Computed values

| Formula | Symmetry | experiment | Functional | Result |
|---|---|---|---|---|
| monoclinic Cs$_{6}$GaBi$_{3}$ | P2$_{1}$/m | - | r2SCAN+rVV10 | crystal density 5.46 g cm⁻³; decomposition energy (negative if stable) -41 meV/atom; cohesive energy 2.09 eV/atom |
| trigonal Li$_{3}$Be$_{2}$Ga$_{2}$F$_{13}$ | P3 | - | r2SCAN meta-GGA | crystal density 3.03 g cm⁻³; decomposition energy (negative if stable) 61 meV/atom; cohesive energy 4.59 eV/atom |
| monoclinic Ra$_{2}$NdFeO$_{5}$ | P2$_{1}$/c | - | r2SCAN+U | crystal density 7.39 g cm⁻³; decomposition energy (negative if stable) -10 meV/atom |
| alpha-MoCl$_{5}$ | - | density = 2.93 g/cm³ (monoclinic, 298 K) | r2SCAN+U+rVV10 | crystal density 3.03 g cm⁻³; decomposition energy (negative if stable) -13 meV/atom |
| hexagonal Mn$_{3}$Fe$_{3}$Si$_{2}$P | P$\bar{6}$2m | - | DFT (PBE) | crystal density 6.57 g cm⁻³; decomposition energy (negative if stable) 4 meV/atom; cohesive energy 4.79 eV/atom; electronic DOS g(E$_{F}$) 0.50 per eV per atom |
| monoclinic SbAsO$_{4}$ | P2$_{1}$/m | - | r2SCAN meta-GGA | crystal density 4.72 g cm⁻³; decomposition energy (negative if stable) 22 meV/atom; cohesive energy 4.13 eV/atom |
| orthorhombic Cr$_{3}$IrO$_{8}$ | Cmmm | - | r2SCAN meta-GGA | crystal density 6.74 g cm⁻³; decomposition energy (negative if stable) -2 meV/atom; cohesive energy 5.24 eV/atom; electronic DOS g(E$_{F}$) 0.20 per eV per atom |
| orthorhombic CoSeBr$_{2}$ | Fdd2 | - | r2SCAN+rVV10 | crystal density 5.22 g cm⁻³; cohesive energy 3.02 eV/atom |
| orthorhombic Na$_{4}$Ag$_{6}$Hg$_{2}$S$_{7}$ | Fmm2 | - | r2SCAN meta-GGA | crystal density 5.46 g cm⁻³; decomposition energy (negative if stable) 36 meV/atom; cohesive energy 2.79 eV/atom |
| orthorhombic CuSiO$_{3}$ | Pmma | - | DFT (PBE) | crystal density 3.38 g cm⁻³; decomposition energy (negative if stable) 80 meV/atom; cohesive energy 5.31 eV/atom |
| tetragonal Ni$_{4}$Be$_{2}$GaSi | P4/mmm | - | r2SCAN meta-GGA | crystal density 7.20 g cm⁻³; decomposition energy (negative if stable) 81 meV/atom; cohesive energy 4.62 eV/atom; electronic DOS g(E$_{F}$) 0.47 per eV per atom |
| cubic NaWMoO$_{6}$ | F$\bar{4}$3m | - | DFT (PBE) | crystal density 5.76 g cm⁻³; decomposition energy (negative if stable) 19 meV/atom; cohesive energy 5.92 eV/atom; electronic DOS g(E$_{F}$) 0.16 per eV per atom |
| tetragonal K$_{2}$Ti$_{3}$F$_{10}$ | I4/mmm | - | r2SCAN+U | crystal density 3.40 g cm⁻³; decomposition energy (negative if stable) 75 meV/atom |
| orthorhombic PSBr$_{3}$ | Pnma | PSBr3 (cubic, Pa-3): density = 2.85 g/cm³ (290 K, printed as specific gravity) | r2SCAN+D4 | crystal density 2.98 g cm⁻³; decomposition energy (negative if stable) -34 meV/atom |
| rock-salt EuS | - | density = 5.7 g/cm³ (cubic), cohesive energy = 204.8 kcal/mol (298 K) | DFT (PBE) | crystal density 6.10 g cm⁻³; cohesive energy 4.68 eV/atom; electronic DOS g(E$_{F}$) 0.51 per eV per atom |
| orthorhombic Be(BF$_{4}$)F | Pnma | - | r2SCAN meta-GGA | crystal density 2.51 g cm⁻³; decomposition energy (negative if stable) -2 meV/atom; cohesive energy 5.27 eV/atom |
| orthorhombic Re$_{5}$MnB$_{2}$ | Amm2 | - | r2SCAN meta-GGA | crystal density 17.33 g cm⁻³; decomposition energy (negative if stable) 13 meV/atom; cohesive energy 6.88 eV/atom; electronic DOS g(E$_{F}$) 0.48 per eV per atom |
| trigonal Cs$_{2}$ThCl$_{6}$ | P$\bar{3}$m1 | - | DFT (PBE) | crystal density 3.59 g cm⁻³; decomposition energy (negative if stable) -97 meV/atom; cohesive energy 4.04 eV/atom |
| trigonal KCoW$_{2}$O$_{8}$ | P$\bar{3}$m1 | - | r2SCAN meta-GGA | crystal density 5.29 g cm⁻³; decomposition energy (negative if stable) 85 meV/atom; cohesive energy 5.75 eV/atom |
| monoclinic Ba$_{2}$CoSiO$_{6}$ | P2$_{1}$ | - | r2SCAN+U | crystal density 4.61 g cm⁻³; decomposition energy (negative if stable) 102 meV/atom |
| cubic BaPdGe | P2$_{1}$3 | - | r2SCAN meta-GGA | crystal density 6.67 g cm⁻³; decomposition energy (negative if stable) -102 meV/atom; cohesive energy 4.16 eV/atom; electronic DOS g(E$_{F}$) 0.22 per eV per atom |
| hexagonal Sb2Te | P-3m1 | - | r2SCAN+D4 | crystal density 6.42 g cm⁻³; decomposition energy (negative if stable) 7 meV/atom; electronic DOS g(E$_{F}$) 0.06 per eV per atom |
| orthorhombic NaAgO$_{2}$ | Cmcm | - | r2SCAN meta-GGA | crystal density 4.71 g cm⁻³; cohesive energy 3.15 eV/atom |
| Be2MnI6 | Ibam | - | r2SCAN+U | crystal density 3.88 g cm⁻³; decomposition energy (negative if stable) 22 meV/atom |